DFT results

Q: What does PBEsol give for the orthorhombic Ag2SSnTe2 (100) surface (Cmc21) (13.2 Å film)?
A: The electron affinity is 4.56 eV.

Q: What does r2SCAN give for rhombohedral CaH2N2Sr3 (R-3m)?
A: The elastic Debye temperature is 389.1 K.

Task: estimate the r2SCAN result for Mg-site Mn (MnMg) in NaCl-type MgSe (1 in 27).
Answer: net spin moment of the cell 5 μB and largest spin moment on one atom 4.553 μB

Q: What does r2SCAN give for Pd substituting for Si (site 1 of 2) in SiO2 (C2/m) (1 in 12)?
A: The lattice constant a is 12.16 Å, the lattice constant b is 8.614 Å, the lattice constant c is 4.960 Å, the mean distance from the doped site to its 4 nearest neighbours is 1.921 Å and the change in volume per atom is 2.254 %.

Task: estimate the r2SCAN result for the neutral Zn self-interstitial (Zn_i) in trigonal Mg2S3TeZn2 (P3m1) (32-atom cell).
Answer: computed gap between filled and empty levels 0.000 eV

Q: What does r²SCAN+rVV10 give for the (010) surface of CsNa2H2F (Immm) (4.6 Å film)?
A: The electron affinity is 0.42 eV.

Task: estimate the r2SCAN result for the hexagonal BaPt (11-20) surface (P63/mmc) (5.0 Å film).
Answer: mean distance to the nearest neighbour 2.898 Å, distance between the film's outermost nuclei 3.292 Å and shortest distance between two atoms 2.731 Å

Q: What does rVV10 give for neutral Se on the Mo site (SeMo) (site 1 of 3) in orthorhombic Mo3S4Se4W (Pmm2) (24-atom cell, from the pure elements)?
A: The defect formation energy is 5.52 eV.

Task: estimate the r2SCAN result for a neutral H interstitial (H_i) in rhombohedral CuSiSr2 (R3m) (28-atom cell).
Answer: density of states within about 0.4 eV of the Fermi level 0.551 states/eV per atom

Q: What does r²SCAN+rVV10 give for a neutral S vacancy in CsScS2 (R-3m) (28-atom cell, from the pure elements)?
A: The defect formation energy is 4.84 eV.

Q: What does PBEsol give for a neutral C interstitial (C_i) in monoclinic B2MoNi (P21/m) (32-atom cell, from the pure elements)?
A: The defect formation energy is 3.28 eV.

Q: What does r2SCAN give for the hexagonal BaMg3 (0001) surface (P63/mmc) (5.4 Å film) (remark: doubtful: it includes the strain energy of another functional's geometry)?
A: The surface energy is 0.48 J/m2.

Q: What does r2SCAN give for the trigonal MgNi2Si2Y (10-10) surface (P-3m1) (17.4 Å film)?
A: The surface energy is 2.07 J/m2.

Task: estimate the HSE06 result for R-Nb2O5.
Answer: shortest distance between two atoms 1.755 Å

Task: estimate the LDA result for the (001) surface of PbSnSe2 (Cmmm) (15.1 Å film).
Answer: computed band gap 0.28 eV

Task: estimate the PBEsol result for the orthorhombic In2Pd (010) surface (Fddd) (7.4 Å film).
Answer: density of states within about 0.2 eV of the Fermi level 0.443 states/eV per atom

Task: estimate the r2SCAN result for a neutral vacancy on the Ni sublattice (VNi) (site 4 of 4) in monoclinic La3Ni8Sn (Cm) (36-atom cell).
Answer: density of states within about 0.4 eV of the Fermi level 0.714 states/eV per atom

Task: estimate the HSE06 result for the tetragonal Nb6Ta (100) surface (I4/mmm) (8.2 Å film).
Answer: work function 3.50 eV

Q: What does PBEsol give for a (110) film of Mn2Fe3Co2 (about 11 Å thick (on the ordered crystal's own axes), with Ni for the outermost Co)?
A: The work function is 4.74 eV.

Task: estimate the LDA result for tetragonal CoCuPt (I4mm).
Answer: density of states within about 0.2 eV of the Fermi level 1.000 states/eV per atom, mean Fermi velocity 3.171 10⁵ m/s, spin polarisation near the Fermi level -63.08 % and largest spin moment on one atom 1.653 μB

Q: What does r²SCAN+D3(BJ)-ATM give for monoclinic NbS3Se3Sn2 (Cm)?
A: The energy of formation is -0.67 eV/atom.

Q: What does optB86b-vdW give for the monoclinic Ba2In2O5 (001) surface (C2/m) (17.8 Å film) (remark: doubtful: it includes the strain energy of another functional's geometry)?
A: The surface energy is 1.16 J/m2.

Task: estimate the SCAN+rVV10 result for rhombohedral B3Fe2Ru (R32).
Answer: computed band gap 0.00 eV

Q: What does rev-vdW-DF2 give for a freestanding sheet of monoclinic Mo2Se3Te3W (Cm) (2 layers) (remark: doubtful)?
A: The electron affinity is 3.79 eV.

Task: estimate the PET-OMat-S (machine-learned potential) result for neutral In on the Zr site (InZr) in tetragonal In4Sc5Zr (P4/mmm) (40-atom cell, from the pure elements).
Answer: defect formation energy -0.55 eV

Task: estimate the HSE06 result for a neutral vacancy on the Zn sublattice (VZn) (site 2 of 3) in monoclinic Ag6SnZn6 (C2/m) (26-atom cell).
Answer: density of states within about 0.4 eV of the Fermi level 0.254 states/eV per atom

Task: estimate the r2SCAN result for tetragonal Fe2NbTi3 (P4/mmm).
Answer: computed band gap 0.00 eV

Task: estimate the PBEsol result for orthorhombic Ni6Ta2VZn3 (Cmmm).
Answer: computed band gap 0.00 eV

Task: estimate the PET-OMAD-S (machine-learned potential) result for the Heusler alloy GeRu2Ti (110) surface (4.3 Å film).
Answer: surface energy 2.25 J/m2

Q: What does optB88-vdW give for a film with its surfaces parallel to the (101) planes of AgTiZr (about 10 Å thick, with Au for the outermost Ag)?
A: The density of states within about 0.2 eV of the Fermi level is 1.222 states/eV per atom, the spin polarisation near the Fermi level is 3.70 % and the largest spin moment on one atom is 0.688 μB.

Q: What does r²SCAN+rVV10 give for a freestanding sheet of orthorhombic Br3NaSn (Cmc21) (2 layers)?
A: The hole mass (harmonic mean over directions) is 1.010 m_e.

Q: What does r2SCAN give for triclinic CCs12P11Pt6 (P1)?
A: The lattice constant a is 9.335 Å, the lattice constant b is 10.27 Å and the lattice constant c is 10.33 Å.